Computed values

Task: estimate the PBEsol result for a (010)-oriented surface of β-TaNO in P2_1/c (7.5 Å thick).
Answer: valence band maximum below the vacuum level 3.22 eV

Task: estimate the PBEsol+D3(BJ) result for a sheet of γ-GaSe in R3m (3 layers) (remark: doubtful).
Answer: valence band maximum below the vacuum level 5.17 eV
When GaSe (phase not stated) is measured, the ionisation energy is 5.4 eV.

Task: estimate the revPBE result for a (100)-oriented surface of polar orthorhombic zirconium(IV) oxide (10.6 Å thick).
Answer: valence band maximum below the vacuum level 6.69 eV

Q: What does r²SCAN+D3(BJ) give for a (11-20)-oriented surface of ordered NaLiTe0.5Se0.5 in R3m (11.8 Å thick)?
A: The valence band maximum below the vacuum level is 4.79 eV.